DFT results

PBEsol predicts that orthorhombic ScCo₂Zn [Cmcm, no. 63] has a calculated Eg of 0.00 eV.

AM05 predicts that orthorhombic CsRbIrClBr₅ [Imm2, no. 44] (remark: doubtful: the smearing may have much effect on the result) has a net magnetization of 0.12 μ_B/atom.

r2SCAN predicts that a neutral hydrogen interstitial defect in orthorhombic TaMoCo₅Al [Amm2, no. 38] (32-atom cell) (remark: doubtful: the cells may be in different spin or electronic states, so their differences needn't come from the stated change) has a density of states within about 0.4 eV of the Fermi energy of 0.614 states/eV per atom.

WC predicts that the (100) surface plane of orthorhombic MnCr₂WO₈ [Cmmm, no. 65] (9.5 Å film) (remark: not the ground state; doubtful: it includes the strain energy of another functional's geometry) has a surface formation energy of 1.18 J/m2.

r2SCAN predicts that the (100) surface plane of orthorhombic Ca₂Pd₂Cu [Fdd2, no. 43] (9.6 Å film) has a workfunction of 3.26 eV.

r2SCAN predicts that the (110) surface of Mo2Pd3 [I4/mmm] (5.8 Å film) has a surface formation energy of 2.37 J/m2.

PBEsol+DMFT gives the (0001) surface of BaMn3As3 [P63/m] (8.2 Å film) a calculated Eg of 0.00 eV.

vdW-DF-C09 predicts that the (110) surface of CrRh2 [I4/mmm] (9.4 Å film) has a density of states within about 0.2 eV of the Fermi energy of 1.139 states/eV per atom.

HSE06 gives a selenium atom occupying a tungsten lattice site in monoclinic zinc tungstate (1 in 4) a cell parameter a of 4.675 Å, a length of lattice vector b of 5.689 Å, a lattice parameter c of 4.868 Å, an average distance from the dopant site to its 6 nearest neighbors of 1.820 Å and a ΔV_atom/V_atom of -2.325 %.

PBEsol predicts that orthorhombic AgPt₃AlGa [Pmc2₁, no. 26] has a density of states within about 0.4 eV of the Fermi energy of 0.320 states/eV per atom and an Ag₄AlGa–Pt₄AlGa mixing energy (Pmc21 endmembers as reference) of -50.51 meV atom⁻¹.

HSE06 gives monoclinic MoW₂Mn₆Si₃ [C2/m, no. 12] a formation energy from the elements of 0.53 eV per atom.

r2SCAN gives a cesium atom occupying a barium lattice site in orthorhombic Ba₂TiRuO₆ [Cmmm, no. 65] (1 in 6) a ΔE_sub of 4.75 eV.

PBEsol gives pyrochlore Lu2Ti2O7 [Fd-3m] a formation energy from the elements of -3.35 eV per atom.

HSE06 gives a tin atom occupying a germanium lattice site in hexagonal CaRh₆Ge₃Sb [P6̄m2, no. 187] (1 in 9) a ΔE_sub of 0.53 eV.

PBEsol predicts that the (100) surface plane of monoclinic Ta₃NbV [C2/m, no. 12] (19.8 Å film) has a surface formation energy of 2.84 J/m2.

r2SCAN gives Ru substituting for Co in Mn2CoAl [F-43m] (1 in 8) a cell parameter a of 5.927 Å, an average distance from the dopant site to its 8 nearest neighbors of 2.617 Å and a ΔV_atom/V_atom of 1.067 %.

MS0 gives a bismuth atom occupying a tellurium lattice site (site 1 of 5) in trigonal Hf₃ZrSe₃Te₅ [P3m1, no. 156] (1 in 20) a density of states within about 0.4 eV of the Fermi energy of 0.212 states/eV per atom.

optB88-vdW gives a lead atom occupying a titanium lattice site (next to 10 Pd and 4 Ti) in tetragonal Ti₃Pd₅ [P4/mmm, no. 123] (1 in 12) (remark: doubtful: it includes the strain energy of another functional's geometry) a ΔE_sub of 1.62 eV.

HSEsol gives NbSnS2Se2 [C2/m] a density of states within about 0.4 eV of the Fermi energy of 0.263 states/eV per atom.

r2SCAN gives an iron atom occupying a nickel lattice site in triclinic Ca₃NiGa₃ [P1̄, no. 2] (1 in 4) a density of states within about 0.4 eV of the Fermi energy of 0.610 states/eV per atom, a spin polarization around the Fermi energy of -1.08 %, a M_tot per cell of 2.292 Bohr magnetons and a max. atomic spin moment ms of 2.732 Bohr magnetons.

r2SCAN gives the (110) surface of VS [Pnma] (5.5 Å film) (remark: doubtful) a density of states within about 0.2 eV of the Fermi energy of 0.440 states/eV per atom, a spin polarization around the Fermi energy of 73.36 % and a max. atomic spin moment ms of 2.181 Bohr magnetons.

r2SCAN gives hexagonal ZnTe (zinc telluride) [P6₃mc, no. 186] a cell parameter a of 4.315 Å, a lattice parameter c of 14.16 Å, a density ρ of 5.612 g/cm^3, an average nearest-neighbor distance ⟨dNN⟩ of 2.644 Å and a shortest nearest-neighbor distance of 2.642 Å. In the lab, ZnTe (F-43m) shows a density of 5.636 g/cm³ (300 K).

HISS predicts that the (100) surface plane of orthorhombic Ca₂Cu₃O₅ [Cmmm, no. 65] (7.7 Å film) has a calculated Eg of 0.00 eV.

HSEsol predicts that monoclinic Ag₄CuAl₃ [P2/m, no. 10] has a density of states within about 0.2 eV of the Fermi energy of 0.229 states/eV per atom.

HSE06 predicts that the (112̄0) surface plane of trigonal RbFeO₆I [P312, no. 149] (10.1 Å film) has a calculated Eg of 1.90 eV.

r2SCAN predicts that the (001) surface plane of cubic V (vanadium) [Fd3̄m, no. 227] (4.6 Å film) has a density of states within about 0.2 eV of the Fermi energy of 1.365 states/eV per atom.

PBEsol gives the (101̄0) surface plane of trigonal In₂AlPAs₂ [P3̄m1, no. 164] (6.7 Å film) (remark: doubtful) a workfunction of 4.25 eV.

MACE-MPA-0+D3(BJ) (machine-learned potential) predicts that the (010) surface of SrHOBr [C2/m] (6.4 Å film) has a surface formation energy of 0.57 J/m2.

rVV10 predicts that the (010) surface plane of monoclinic NaAuI₃ [C2/m, no. 12] (8.1 Å film) has a calculated Eg of 1.01 eV.

vdW-DF2 gives the (100) surface plane of tetragonal CuAl₂AsSe₂ [I4̄m2, no. 119] (5.9 Å film) (remark: doubtful) a workfunction of 5.00 eV.

HSE06 predicts that cubic ErPdBi [F4̄3m, no. 216] has a net magnetization of 1.00 μ_B/atom.

HISS gives trigonal Pt₂ZnGa₂ [P3̄m1, no. 164] a density of states within about 0.4 eV of the Fermi energy of 0.239 states/eV per atom, a VRH shear modulus G of 55.68 GPa, an E_Hill of 149.5 GPa, an elastic stiffness c11 of 220.8 GPa, an elastic stiffness c12 of 104.3 GPa and an elastic stiffness c13 of 126.0 GPa.